Computed values

Task: estimate the PBE0@PBE result for a neutral In_Ga center (next to 1 As and 3 P) in In₂Ga₃P₃As₂ in Cm (30-atom cell).
Answer: calculated largest spacing between adjacent energy levels near the Fermi level 1.885 eV and calculated ε(lowest unoccupied) − ε(highest occupied) 1.885 eV

Task: estimate the PBE0@PBE result for a MgCdZnTe₃(11-20) slab in P3m1 (9.1 Å film).
Answer: EA 3.1 eV

Task: estimate the r2SCAN+D4 result for the (110) surface of MgO in F-43m (8.2 Å film) (remark: doubtful: it includes the strain energy of another functional's geometry).
Answer: surface formation energy 1.6 J/m²
When MgO (Fm-3m) is measured, the mean surface energy is 1 J/m² (298 K).

Task: estimate the r²SCAN result for In₃GaPSb₂As in Pmm2.
Answer: cell volume per atom 29 A^3/atom

Task: estimate the GGA-PBEsol result for a WC-type tantalum carbide(11-20) slab (10.6 Å film).
Answer: surface formation energy 2.9 J/m²
Experimentally, TaC (phase not stated) has a mean surface energy of 1.29 J/m² (1373 K).

Task: estimate the LDA result for the (11-20) surface of InGa2ScN4 in P3m1 (6.7 Å film).
Answer: EA 3.7 eV

Task: estimate the GGA-PBEsol result for an α-PbO2-type tin dioxide(100) slab in Pbcn (7.1 Å film).
Answer: surface formation energy 1.7 J/m²

Q: What does PBE0@PBE give for an ultrathin sheet of MoSeTe in P-3m1 (4 layers)?
A: The calculated minimum direct band gap is 2.511 eV.